First-principles data

compound, space group, case, theory, remark, result
monoclinic As2Se3, P21/c, interstitial Ta, r2SCAN+rVV10 with HSE06 band edges, a lower state may be missing; such peaks were too low in GaN, photoluminescence peak energy for radiative recombination of a valence-band hole with the defect in charge state -1 0.82 eV
"antipolar orthorhombic (Pbca) ZrO2 with La on 3.12% of the cation sites, Al on 3.12% of the cation sites and compensating vacancies on 1.56% of the O sites", -, "stress-free, one quasi-random Zr30LaAlO63 cell", r²SCAN, not checked against measurements, short lattice constant of the pseudocubic cell 5.046 Å; intermediate axis length of the pseudocubic unit cell 5.105 Å; maximum pseudocubic lattice parameter 5.262 Å
single Ni adatom on free-standing monolayer h-BN containing a B monovacancy with its 3 edge atoms substituted by O, -, -, r2SCAN+rVV10, this method missed its lab check, "Eb at the lowest-energy site, relative to the free atom (positive = bound) 0.75 eV; most favorable site energy measured from bulk nickel 4.10 eV; ΔE at the most stable site, relative to an adatom on the defect-free sheet -0.09 eV"
O vacancy near the nitrided SiO2/4H-SiC interface (polar faces), -, "3.9 Å into the amorphous SiO2 from interface 1, the Si face, (0001), of 4H-SiC against nitrided SiO2, at a site bonded to 2 Si", HSE06, one site in one model; not converged with the cell's size; this method missed its lab check; includes rebonding, "offset ΔQ of the potential energy minima in the configuration coordinate diagram, +2/0 8.9 amu^½ Å"
"indium zinc oxide (amorphous, 1 In per 1 Zn)", -, "In atom (neighbours O at 2.05, 2.08, 2.14, 2.19 and 2.29 Å; nearest metal Zn at 2.97 Å; 2.9 Å from the defect) at interstitial H (charge 0; as H on metal; nearest metals Zn at 1.8 Å, Zn at 1.8 Å, In at 2.9 Å, In at 3.0 Å and Zn at 3.2 Å)", LAK on r2SCAN geometries, a learned potential made the glass; the structure isn't a minimum in HSE06; this form is never the stable one in HSE06, s-like net spin within the atom's PAW radius -0.002 electrons; atomic p spin population (PAW sphere) -0.003 electrons; d contribution to the atomic spin moment inside the PAW sphere 0.000 electrons
β-Si3N4, -, "silver at an interstitial site, net spin 1 μB at charge 0 and 0 μB at charge -1", HSE06, -, (-/0) CTL above the VBM 4.67 eV; (-/0) CTL below the CBM 1.09 eV
a-InGaZnO4 at a low density of 4.75 g/cm³, -, "11 non-hydroxyl O atoms (those within 4 Å of the defect) at interstitial H (charge +1; as a hydroxyl; nearest metals Ga at 2.6 Å, In at 2.8 Å, Ga at 2.9 Å, Zn at 3.0 Å and Zn at 3.4 Å)", r²SCAN, "not checked against measurements; a learned potential made the glass; without the cell's charged background, about 0.2 eV higher per unit of positive charge", mean initial-state chemical shift in O 1s binding energy with respect to the same sites in the defect-free host 0.22 eV
A-type La2O3, -, "manganese incorporated on the lanthanum sublattice, net spin 1 μB at charge +3 and 2 μB at charge +2", DD-r2SCAN, the spin is unsure; may be a broken-symmetry spin state; such values missed their lab check, "Eem for electron capture at q = +3 (vertical, if radiative) 3.81 eV"
OH⁻-mediated Si–N bond breaking in the Si(NH2)2(OH)-NHSiH3 cluster model of silicon nitride in water, -, "no further explicit waters, etchant at 1 mol/L, associative path", r2SCAN-D4/SMD//B3LYP-D4, "this method missed its lab check; the change with temperature is unreliable; with so few waters the separated reactants lie too high, so the etchant seems too reactive; ωB97M-V's Si-N barriers are far below those from measured etch rates", lg(k/s⁻¹) per bond from Eyring theory at 80 °C and c(etchant) = 1 mol/L 2.3
SiO2-on-Si3N4 structure, -, Si atom (bonded to 3 N at 1.79 to 2.07 Å; 3.5 Å from the defect's centre; 6.2 Å into the amorphous Si3N4 from the interface) at an N vacancy (charge -3; 4.6 Å into the amorphous Si3N4 from the interface) in a stack, PBEsol ΔSCF on HSE06 geometries, atoms' shifts narrowly missed their lab check; one small model of the interface; atoms move off their sites; the frozen core made Si's shifts 12% too large in test molecules; not converged with the cell's size, ΔEB(Si 2p) referenced to the average line position inside the a-Si3N4 layer without the defect -2.94 eV; initial-state part of ΔEB(Si 2p) w.r.t. the mean EB of interior sites in amorphous Si3N4 with the defect absent -2.74 eV
SrTiO3 in its perovskite form, -, "(110) film at +3% biaxial strain, space group Cc, pseudocubic axes a ≤ b, single domain at 0 K and fixed strain", LDA, "the same calculation in r2SCAN+rVV10 missed its lab check; the cell is polar, so this may be a frozen ferroelectric's response; omits the quantum motion that keeps real SrTiO3 non-polar", orientationally averaged static dielectric constant 114; static εr perpendicular to the film surface 106; static dielectric tensor component εaa 133; static relative permittivity along the b axis 133; static permittivity εc 74.9
the sublimation 1/2 Ga2(OSiMe3)2Cl4(s) → GaC3Cl2H9OSi(g), -, "molecular crystal, space group P21/c, 2 formula units per primitive cell, hypothetical packing copied from the Al analogue", rev-vdW-DF2, this method missed its lab check on differences between like compounds, zero-point energy contribution to the sublimation enthalpy -4.2 kJ/mol
gas-phase reaction Ti(NMe2)2(OH)2 → Ti(NMe2)2(OH) + OH, -, -, a collision-limit estimate on r2SCAN-D4//PBE0-D3(BJ), not checked against measurements, common logarithm of an upper bound on the high-pressure-limit rate constant in s⁻¹ at 200 °C -34.2; common logarithm of an upper bound on the high-pressure-limit rate constant in s⁻¹ at 300 °C -25.1; common logarithm of an upper bound on the high-pressure-limit rate constant in s⁻¹ at 400 °C -18.7
the reaction CH3C* → CH2C* + H* on Si-terminated CoSi2(111), -, -, rev-vdW-DF2, this method missed its lab check, forward activation barrier from the adsorbed reactant 0.91 eV
gas-phase reaction HfCl3(NHEt) → HfCl3(NH2) + C2H4, -, -, transition-state theory on PBE0-D3(BJ), not checked against measurements, log10 k∞ (s⁻¹) at 200 °C -20.4; log10 k∞ (s⁻¹) at 300 °C -14.4; log10 k∞ (s⁻¹) at 400 °C -10.2
interstitial Cl in amorphous In-Ga-Zn oxide (In:Ga:Zn = 5:1:6), -, "charge -1, as a chloride ion, with Cl bonded to Zn at 2.32 Å, In at 2.52 Å, Zn at 2.60 Å, Zn at 2.79 Å", r²SCAN, a learned potential made the glass, highest harmonic vibrational frequency of the defect atoms (host fixed) 278 1/cm; q_Bader of that Cl -0.67 e